Computed values

[GGA-PBEsol] tetragonal Zn3PtBa [I4mm, tetragonal], point defect Ag_Zn (5-fold site), site fraction 1/15: substitution energy E_sub = 0.07 eV
[HSE06] Mo5Si3 [C2/c], C substituting for Si (next to 8 Mo and 2 Si), 1 in 12: N(E) within ~0.4 eV of E_F = 0.503 states/eV per atom
[GGA-PBEsol] triclinic Cd2ZnMg3S4Se2 [P1, triclinic]: volume per atom = 23.7 Å³/atom
[r²SCAN] trigonal Zr4Ti3HfO4 [P3m1, trigonal]: calculated band-gap energy = 0.00 eV
[WC] tetragonal ZrGe2N4 [I-42d, tetragonal] (remark: doubtful: it includes the strain energy of another functional's geometry): formation energy referenced to the I-43d phases of Zr3N4 and Ge3N4 = 91.09 meV per atom
[HSE06+D3] orthorhombic PNF2 [Cmc21, orthorhombic], point defect As_P, site fraction 1/8: calculated widest gap in the density of states around E_F = 6.321 eV, calculated energy separation between the highest filled and lowest empty states = 6.321 eV
[PET-OMAD-S (machine-learned potential)] hexagonal Zn3Au2PdZr3 [P-62m, hexagonal], neutral point defect Zn_i, 27-atom supercell, referenced to the pure elements: defect formation energy = 1.12 eV
[HSE06] hexagonal Zr7Hf2(10-10) surface [P-62m, hexagonal], thickness t = 14.9 Å: calculated band-gap energy = 0.00 eV
[r²SCAN] Sn2GeSi [P21/m], (001) surface, 14.0 Å film, hydrogen-capped: ionisation energy = 4.59 eV
[HSE06@PBE] rhombohedral CsO3Cl [R3m, rhombohedral], point defect Te_Cl, site fraction 1/7: calculated widest gap in the density of states around E_F = 4.700 eV, calculated energy separation between the highest filled and lowest empty states = 1.611 eV, net spin magnetisation per cell = 1 μ_B, largest local spin magnetic moment μ_spin = 0.137 μ_B
[EAM (force field)] tetragonal Cu3Ni4Ti [I4/mmm, tetragonal]: lowest optical-branch frequency at the BZ center (negative for an imaginary mode) = 136.8 cm^-1
[TASK] GaAlS3 [Cmc21], sheet, 1 layer: hole conductivity effective mass (directional harmonic mean) = 2.266 mₑ
[mBEEF] monoclinic AgP3O8(110) surface [C2/m, monoclinic], thickness t = 4.1 Å (remark: doubtful: it includes the strain energy of another functional's geometry): surface energy per unit area = 0.33 J m⁻²
[r²SCAN] monoclinic RuGdO4(001) surface [P21/c, monoclinic], thickness t = 10.8 Å (remark: not the ground state; doubtful): total magnetic moment per atom = 1.22 μ_B/atom
[GGA-PBEsol] tetragonal PdNbTiHf(110) surface [P4mm, tetragonal], thickness t = 9.2 Å: N(E) within ~0.2 eV of E_F = 1.335 states/eV per atom
[GGA-PBEsol] tetragonal SnRh8 [I4/mmm, tetragonal]: C33 = 389.3 GPa, C44 = 145.1 GPa, polycrystalline Poisson's ratio ν (Hill average) = 0.305, polycrystalline longitudinal elastic wave velocity v_l = 5.837 km s⁻¹, transverse elastic wave velocity in the polycrystal = 3.092 km s⁻¹, θ_D from elastic constants = 425.5 K
[r2SCAN+rVV10] Li2AgAsS4 [I-42m], (100) surface, 5.5 Å film: surface energy per unit area = 0.58 J m⁻²
[r²SCAN] CrMoFe [Cmmm] (remark: doubtful): total magnetic moment per atom = 0.62 μ_B/atom
[GGA-PBEsol] orthorhombic V5Ge(100) surface [Cmmm, orthorhombic], thickness t = 8.2 Å: N(E) within ~0.2 eV of E_F = 1.006 states/eV per atom
[r2SCAN+D3(BJ)] Cu2As2ClF9 [P1], middle pair (remark: not the ground state; doubtful: the reference from which the result counts may be unsound): pair interaction energy E_int (negative values indicate attraction) = -0.274 eV
[rev-vdW-DF2] In3Se4, two-dimensional crystal: WF = 5.25 eV
[PBEsol+DMFT] hexagonal VSe2 [P-6m2, hexagonal]: max. long-lived d moment (PM state) = 0.584 μ_B, largest instantaneous d-shell magnetic moment = 1.865 μ_B, quasiparticle mass renormalization = 1.610
[HSE06] Rb2NaCuF6 [Fm-3m]: largest local spin magnetic moment μ_spin = 1.241 μ_B
[r2SCAN+SOC] Ba4SnP [P4/mmm]: N(E) within ~0.4 eV of E_F = 0.498 states/eV per atom